DFT results

Q: What does PBEsol give for TiNbN2 [#123]?
A: The energy of formation is -1.55 eV per atom.

Task: estimate the PBE result for Ti6GaBSb [#174].
Answer: energy of formation -0.50 eV per atom